According to LAK on r2SCAN geometries, a Zn atom (bonded to 4 O; to 5 O without the defect; 3.66 Å from the defect) at an O vacancy holding one H (charge -1; as H on metal; the missing O was bonded to 1 In, 1 Ga and 2 Zn; nearest metals Zn at 1.9 Å, Ga at 1.9 Å, In at 2.2 Å, Zn at 2.3 Å and Zn at 3.4 Å) in non-crystalline In–Ga–Zn oxide with [In]:[Ga]:[Zn] = 5:1:6 (remark: such values missed their lab check; a learned potential made the glass; it may ionize in a larger cell; metals trap two of the electrons, and in HSE06 such forms are almost never as stable as charge +1) has a C_Q(⁶⁷Zn) of 16.8 MHz.

According to LAK on r2SCAN geometries, an In atom (bonded to 6 O at 2.07 to 2.43 Å) in non-crystalline In–Ga–Zn oxide with [In]:[Ga]:[Zn] = 10:1:1 (pristine, quenched model 3) (remark: such values missed their lab check, which had only other elements; a learned potential made the glass) has a C_Q(¹¹⁵In) of -198 MHz.

According to DFT-r2SCAN, one Cl atom replacing one O atom in amorphous In-Ga-Zn oxide (In:Ga:Zn atomic ratio 5:1:3) (oxygen site, original nearest neighbors: Zn 2.10 Å, In 2.10 Å, In 2.12 Å, In 2.33 Å) (remark: a learned potential made the glass; not checked against measurements; one site in one model) has a ΔE for filling V_O with ½Cl2 (q = 0 → +1, E_F = E_CBM, negative if favorable) of -2.46 eV and a ΔE for filling V_O with ½Cl2 (q = +2 → +1, E_F = E_CBM, negative if favorable) of -1.44 eV.

At the rev-vdW-DF2 level, C40 NbSi2 (remark: not checked against measurements) shows a ΔG_f(200 °C), harmonic approximation of -0.506 eV per atom, a ΔG_f(300 °C), harmonic approximation of -0.503 eV per atom and a ΔG_f(400 °C), harmonic approximation of -0.500 eV per atom.

According to r2SCAN with half a core hole, an O atom (neighbours Ga at 1.85 Å (which has 5 O), In at 2.02 Å (6 O), In at 2.22 Å (6 O)) in indium gallium oxide (amorphous, 1 In per 1 Ga) (pristine structure from quench run 2, 1 eV line broadening, absolute energy scale set by the measured peak of ZnO) (remark: such values missed their lab check; a learned potential made the glass) has an O K-edge XANES peak energy (peak 5 of 5) of 546.1 eV.

According to DFT-r2SCAN, fcc Cu(110) surface with one O adatom per surface cell (lateral cell area of 108 Å²) has an average Cu-O bonding distance, added atoms to substrate atoms of 2.08 Å.

At the HSE06 ΔSCF on r2SCAN+rVV10 geometries level, a C atom (in C4H10O3P; bonded to 3 H and C) of reacted BuPO3H2 (split into C4H10O3P (on Hf) and H (on O)) on hydroxylated monoclinic HfO2(-111) surface (2.3 terminal OH/nm², 2.3 bridging OH/nm²) (adsorbate coverage of 0.76 per nm²) (remark: not checked against measurements; other products may be lower) shows a core-level C 1s binding-energy shift (relative to C bonded to 3 H and C in gaseous BuPO3H2) of -0.24 eV.

At the B2GP-PLYP-D3(BJ)//ωB97X-D3(BJ) level, the reaction PH2(CH=CH2)(g) + e⁻ → PH2(g) + C2H3⁻(g) (remark: not checked against measurements) shows an E_th (thermochemical, 0 K) of 2.79 eV.

At the r2SCAN on r2SCAN+rVV10 geometries level, a Si atom (bonded to 3 H and N; Si-N 1.74 Å; one of 2 alike) of intact adsorbed trisilylamine on (2×2)-O_hcp/Ru(0001) at θ_O = 0.25 (adsorbate coverage of 0.99 per nm²) (remark: at best metastable, as a reacted form is lower) shows a Bader charge on Si in the ground state of 2.71 e, a Bader charge on Si in the core-hole state, including the charge of the hole of 1.84 e and a Bader electron gain ΔN of the adsorbate in response to core ionization (overestimates the transferred charge) of 0.59.

According to r2SCAN ΔSCF on r2SCAN+rVV10 geometries, a surface Mo atom (bonded to 10 Mo, and to O of the adsorbate; level with the adsorbate-free surface's top heavy atom; one of 2 alike) beside reacted N2O (split into N2 (on Mo) and O (on Mo)) on bare Mo(110) (coverage 0.89 per nm²) (remark: other products may be lower) has a Mo 3d5/2 core-level binding energy relative to E_F (calibrated against one experimental peak) of 227.83 eV, a Mo 3d5/2 core-level shift with respect to the substrate line of -0.06 eV, an initial-state part of BE(Mo 3d5/2) − BE(substrate Mo 3d5/2) of 0.03 eV and a Mo 3d5/2 final-state shift vs. the substrate line of -0.09 eV.

According to DFT-r2SCAN, Al3 C4 Y5 [#127] (at the r2SCAN equilibrium geometry) has a v_F (Fermi-surface average) of 3.27 ×10⁵ m/s.

According to r2SCAN+rVV10 on rescaled rev-vdW-DF2 geometries, subsurface C interstitial at the Si-terminated Mo3Si(110) surface (C coverage of 1.5 atoms/nm², most favorable site at most 2.15 Å beneath the surface) (remark: the same calculation in rev-vdW-DF2 missed its lab check on pure metals) has a carbon absorption energy from CH4 gas with release of 2 H2 to the gas phase (positive = endothermic) of 2.81 eV and an energy difference ΔE with respect to C at the surface adsorption site of 0.17 eV.

At the DFT-HSE06 level, monoclinic (P21/c) ZrO2 with N on 3.12% of the anion sites and H on 3.12% of the anion sites (unstrained Zr32O60N2H2 supercell) (remark: not checked against measurements) shows a direction-averaged optical permittivity of 4.63.

According to detailed balance with unit sticking on r2SCAN+rVV10//rev-vdW-DF2, the CO2/Ir(211) adsorption system (remark: the same calculation in rev-vdW-DF2 missed its lab check on binding energies) has a log10(k_d/s⁻¹) for desorption at 200 °C of 7.4, a log10(k_d/s⁻¹) for desorption at 300 °C of 8.8 and a log10(k_d/s⁻¹) for desorption at 400 °C of 9.7.

At the RPBE level, a-Al2O3/a-In3GaZn2O8 interface with a nearby oxygen vacancy (1.4 Å into the amorphous Al2O3 from interface 2, total charge 0, reaction: the O vacancy + H2 → 2 H on its cations) (remark: one path at one site in one model; not checked against measurements) shows a relative energy of the transition state (zero: separated neutral site and H2 gas molecule) of 1.96 eV and a FS energy referenced to the separated reactants, neutral site and gas-phase H2 of -0.08 eV.

According to PBEsol ΔSCF on r2SCAN+rVV10 geometries, a surface N atom (bonded to 3 Si; 3.7 Å below the adsorbate-free surface's top heavy atom) beside intact adsorbed Hf(NMe2)4 on amorphous Si3N4 with 4.3 NH2 and 4.3 NH per nm² (coverage 0.86 per nm²) (remark: its lab check passed, but had no case like this; one small patch, and a learned potential made the glass; the surface is metastable, as it has a lower form; a bond of the surface opens) has an E_B(N 1s) (adsorbate-free surface E_vac = 0, calibrated to one experimental line) of 401.33 eV and a N 1s core-level shift with respect to the substrate line of 0.16 eV.

At the ωB97M-V/SMD//B3LYP-D4 with no outer waters level, [Ga(H2NSO3)(H2O)5]²⁺(aq) (octahedral, singlet, ligand bound by 1 sulfuryl O; ligand, in any protonation state: sulfamate) shows a highest occupied orbital eigenvalue ε_H of -11.201 eV, a LUMO energy (may be a diffuse state) of 0.175 eV, a ΔE_solv (continuum model) of -1025.7 kJ/mol and a μ about the COM of 21.47 D.

According to scalar-relativistic Hartree-Fock, an isolated pair of neutral Cd and Ba atoms (lowest electronic state found, head-on collision, by centre-of-mass energy) (remark: not checked against measurements) has a minimum interatomic separation R_min in a collision at 1000 eV of 0.738 Å and a minimum interatomic separation R_min in a collision at 3000 eV of 0.531 Å.

At the ωB97M-V/SMD//B3LYP-D4 level, the wet-etch reaction in which aqueous F⁻ breaks the Si-Si bond of silicon modeled as a SiH(OH)2-SiH3 cluster (3 additional explicit water molecules, 1 M etchant, associative mechanism) (remark: this method missed its lab check) shows an activation free energy at 25 °C (largest rise from the reactants or any earlier minimum) of 41.2 kJ/mol, a log10(k_Eyring/s⁻¹) per bond at 25 °C with 1 mol/L etchant of 5.6 and a base-10 logarithm of the second-order rate constant per bond in L/(mol·s) from the Eyring equation at 25 °C and infinite dilution of 5.6.

At the transition-state theory on HSE06-D3(BJ)//r2SCAN+rVV10 level, the reaction O-H* + Hf(NMe2)4 → O-Hf(NMe2)3* + HNMe2 (Hf(NMe2)4 = tetrakis(dimethylamido)hafnium) at a full inhibitor layer of aniline (bound by aniline + OH* → C6H6N* + H2O; 4.5 per nm²) on a-Al2O3 (7.2 OH/nm²) (at a gas pressure of 10 Pa, in a 1.11 nm² simulation cell) (remark: not checked against measurements; from a constrained structure, not a true saddle; one patch of a glass that a learned potential made; the final products' energy is unknown; the slab has a lower form; with estimated vibrations) shows a log10 of the site-normalized net reaction rate in s⁻¹ at 150 °C, with competing channels neglected of -116.7, a log10 of the site-normalized net reaction rate in s⁻¹ at 250 °C, with competing channels neglected of -95.5 and a log10 of the site-normalized net reaction rate in s⁻¹ at 350 °C, with competing channels neglected of -81.0.

According to scalar-relativistic MP2, an isolated H⁰–Ti⁰ atom pair (lowest state found, referenced to the free atoms) (remark: not checked against measurements; less sure, as one determinant describes the pair poorly) has an E_int at R = 1.3 Å of -0.225 eV.

According to r2SCAN+rVV10, a vacuum-separated ZrO2 (010) slab containing 6 cation layers and constructed from the monoclinic structure (space group P21/c) (O → NH substitution, 2 per 27 Å² on each side) (remark: not checked against measurements) has a surface stress σ_s parallel to the 5.13 Å side of the cell (+ tensile, − compressive) of -1.47 N/m, a tension-positive surface stress at right angles to the cell's 5.13 Å side of 1.90 N/m and an absolute off-diagonal component of the surface stress tensor, with one axis along the 5.13 Å cell edge of 1.26 N/m.

At the PBEsol on HSE06 geometries level, the model's 6 O atoms bonded to one Si and one Zr in the amorphous SiO2 on the channel's upper face in a stack of film of ZrO2 on SiO2-covered Si(001) (remark: atoms' shifts narrowly missed their lab check; one small model of the interface) shows an average initial-state O 1s XPS shift from the mean binding energy inside the amorphous SiO2 on the top side of the channel of -0.51 eV, a lowest initial-state O 1s chemical shift referenced to the average binding energy in the interior of the amorphous SiO2 on the upper channel surface of -0.95 eV and a maximum initial-state O 1s core-level shift relative to the mean line inside the amorphous SiO2 on the upper face of the channel of -0.17 eV.

At the DFT-HSE06 level, interstitial H near the interface of SiO2 on the polar faces of 4H-SiC (1.5 Å into the amorphous SiO2 from interface 2, the C face, (000-1), of 4H-SiC against SiO2, bonded to 2 O at charge +1, bonded to 1 O at charge -1) (remark: one site in one model) shows a net spin magnetic moment in charge state +1 of 0.00 Bohr magnetons, a nearest-neighbor distance of the H atom, to O, charge state +1 of 1.051 Å and a partial charge of the hydrogen atom from intrinsic atomic orbitals, charge state +1 of 0.39 e.